DFT results

| formula | symmetry | case | expt. | method | remark | result |
|---|---|---|---|---|---|---|
| wurtzite ZnO with Mn on 25% of the cation sites | - | stress-free, one quasi-random Zn36Mn12O48 cell | - | PBEsol | not checked against measurements; an electronic state is unsure | lattice constant a 3.255 angstrom; unit-cell dimension along the c axis 5.258 angstrom |
| B1-phase AlN with Sb occupying 4.17% of cation sites | - | zero pressure, one Al46Sb2N48 SQS | - | r2SCAN+rVV10 | not checked against measurements | lattice constant a 4.092 angstrom |
| 8-formula-unit BaTiO3 perovskite supercell with 1 Na substituted for Ba and 1 Ta for Ti | - | single SQS realization, lattice and atoms fully relaxed at zero pressure, Cm, axes apc ≤ bpc ≤ cpc | - | LDA | not checked against measurements | a 3.946 angstrom; b lattice parameter 3.946 angstrom; length of lattice vector c 3.951 angstrom; volume per f.u. 61.52 Å³; average bond angle at anions shared by neighboring octahedra 174.2 deg; greatest deviation of any interaxial angle from 90° 0.1 deg |
| rutile-phase TiO2 containing 3 P and 1 Li in place of Ti atoms per 16 formula units | - | lowest-energy arrangement identified, zero stress, space group P1, ideal rutile cell setting with a ≤ b | - | LDA | not checked against measurements; the rutile cell can't hold a distortion that may lower it | a 4.604 angstrom; b lattice parameter 4.642 angstrom; length of lattice vector c 2.908 angstrom; volume per f.u. 31.01 Å³; greatest deviation of any interaxial angle from 90° 3.1 deg |
| zinc blende Al0.75Sc0.25N with Ca on 2.08% of the cation sites and Si on 2.08% of the cation sites | - | stress-free, one quasi-random Al34Sc12SiCaN48 cell | - | r2SCAN+rVV10 | not checked against measurements | lattice constant a 4.503 angstrom |
| rutile TiO2 with 1 Y for Ti and 1 interstitial Li in 16 formula units | - | lowest arrangement found, stress-free, space group P1, the ideal rutile cell's axes a ≤ b | - | PBEsol | not checked against measurements; the rutile cell can't hold a distortion that may lower it | a 4.623 angstrom; b lattice parameter 4.672 angstrom; length of lattice vector c 2.972 angstrom; volume per f.u. 32.09 Å³; greatest deviation of any interaxial angle from 90° 0.6 deg |
| anatase TiO2 co-doped with 1 Bi substituting for Ti and 1 interstitial H per 16 formula units | - | most stable configuration found, fully relaxed, Pm symmetry, ideal anatase axes, a ≤ b | - | LDA | not checked against measurements | a 3.736 angstrom; b lattice parameter 3.764 angstrom; length of lattice vector c 9.831 angstrom; volume per f.u. 34.57 Å³; greatest deviation of any interaxial angle from 90° 0.3 deg |
| hexagonal NbSi2 | P6_222 | crystal structure: C40 | a = 4.785, c = 6.576 Å (CrSi2 type (C40), X-ray diffraction) | r2SCAN | - | a 4.795 angstrom; length of lattice vector c 6.580 angstrom |